A sheet of WSeS [P-3m1] (2 layers) was studied in LAK, where its conduction band minimum below the vacuum level equals 4.23 eV.
A (100) slab of TaTe4 (tantalum tetratelluride) [P4/mcc] (19.9 Å thin film) was studied in r2SCAN, where its electron work function equals 4.81 eV.
Within PBE, a sheet of Ge4H (with F for the outermost H) is found to have a mean distance to the closest neighbouring atom of 2.191 angstrom and a z_max − z_min of the atomic positions of 14.19 angstrom.
The neutral point defect V_Se (site 2 of 2) in NbSe2 (niobium(IV) selenide) [P63/mmc] (36-atom supercell) was studied in vdW-DF-C09, where its D(E) averaged from about 0.4 eV below to about 0.4 eV above E_F equals 0.569 states/eV per atom.
Within r²SCAN+SOC, a (010)-oriented TiTaSi4 surface [Amm2] (5.3 Å thin film) is found to have a D(E) averaged from about 0.2 eV below to about 0.2 eV above E_F of 0.600 states/eV per atom.
a (11-20)-oriented ordered Ta0.5Nb0.5C surface [R-3m] (4.7 Å thin film) was studied in LDA, where its D(E) averaged from about 0.2 eV below to about 0.2 eV above E_F equals 0.599 states/eV per atom.
HCdOCl [P63mc] was studied in PBEsol, where its calculated maximum gap around the Fermi energy equals 2.437 eV and its calculated ε(lowest unoccupied) − ε(highest occupied) equals 2.437 eV.
ordered Sn0.5Ge0.5Se0.5Te0.5 [R3m] was studied in PBE, where its V/N equals 28.2 Å^3/atom.
Within PBEsol, CdHfO3 (cadmium hafnate) [R3c] is found to have a low-frequency dielectric constant of 24.9.
Within PBE, a (001)-oriented α-cristobalite silicon(IV) oxide surface [P43212] (7.1 Å thin film) is found to have an ionization potential (IP) of 8.09 eV. In the lab, SiO2 (amorphous) shows an ionisation energy of 9.4 eV.
Pd2Ni3 [I4/mmm] was studied in SevenNet-l3i5 (machine-learned potential) (remark: doubtful: it relaxed to a cell whose proportions differ from the given one's by over 8%), where its bulk modulus K equals 179 GPa.
Within LDA, Hf2CN [P4/mmm] is found to have a D(E) averaged from about 0.4 eV below to about 0.4 eV above E_F of 0.218 states/eV per atom.
The neutral point defect Ti_Sn in TiSnS3Se [P3m1] (biaxially strained by +1.6% in the (0001) plane, cell of 24 atoms) was studied in PBE+D3(BJ), where its average outward displacement of the defect's nearest neighbors equals -0.100 angstrom and its maximum displacement of a host atom from its unrelaxed position equals 0.135 angstrom.
Within PBEsol, a (001)-oriented CoCu2 surface [I4/mmm] (11.0 Å thin film) is found to have a net magnetization of 0.55 μB/atom.
AlFe3Co2Ni2 [I4mm] was studied in revPBE, where its D(E) averaged from about 0.4 eV below to about 0.4 eV above E_F equals 0.905 states/eV per atom, its spin polarization near E_F equals -60.78 % and its maximum atom-resolved spin moment equals 2.853 μ_B.
Within LDA, La3Sc [Pm-3m] is found to have a V/N of 29.9 Å^3/atom.